Computed values

Crystal	Symmetry	Case	expt.	Method	Result
K2TaNbO6	P4/mmm	at 2 GPa	KTa0.5Nb0.5O3 (alloy) at ambient pressure: band gap = 3.6 eV	rSCAN	theoretical band gap 2.01 eV
Mg3SSeTe	P3m1	+1% uniaxial strain along [11-20]	-	GGA-PBE	theoretical band gap 1.40 eV
Bi2Te3	-	sheet	-	GGA-PBEsol	electron affinity 4.21 eV
Ge₂SSe	R3̄m, No. 166	-	-	r²SCAN	volume 20.9 Å³/atom